Computed values

According to PBEsol, the (110) surface plane of MoPt2Ag in No. 123 (3.9 Å slab) (remark: doubtful) has a density of states within about 0.2 eV of the Fermi energy of 1.065 states/eV per atom.

According to r2SCAN+SOC, Ga substituting for Zn (7-fold site) in La2Zn6Ge3 in P-62m (1 in 18) (remark: doubtful: it includes the strain energy of another functional's geometry) has an energy of substitution of 0.46 eV.

According to PBEsol, the (10-11) surface of V7Fe6 in R-3m (11.9 Å film) (remark: doubtful) has a density of states within about 0.2 eV of the Fermi energy of 1.402 states/eV per atom, a spin polarization near the Fermi level of -3.90 % and a max. atomic spin moment m_s of 2.530 μB.

According to BEEF-vdW, UNi2As2 in No. 129 has a density of states within about 0.2 eV of the Fermi energy of 1.286 states/eV per atom, a spin polarization near the Fermi level of 66.00 % and a max. atomic spin moment m_s of 2.238 μB.

According to optB88-vdW, a (10-10)-oriented slab of Zr6AlAs2 (thickness ≈ 13 Å, indices referred to the ordered cell, Hf substituted for the outermost Zr) has a work function of 3.83 eV.

Experimentally, CoFe (Pm-3m) has an ordered moment of 2.9 μB (for Fe). According to SCAN+rVV10, B2 CoFe has a density of states within about 0.4 eV of the Fermi energy of 0.470 states/eV per atom, a spin polarization near the Fermi level of -46.44 % and a max. atomic spin moment m_s of 2.957 μB.

At the HSE06 level, the (001) surface plane of Ta3Nb2C5 in No. 71 (15.7 Å slab) shows a density of states within about 0.2 eV of the Fermi energy of 0.284 states/eV per atom.

According to PBEsol+DMFT, NbVS5 in No. 11 has a largest screened d-shell local moment in the paramagnetic phase of 0.625 μB, a largest unscreened (instantaneous) d-shell local moment of 1.880 μB and a quasiparticle mass enhancement of 1.587.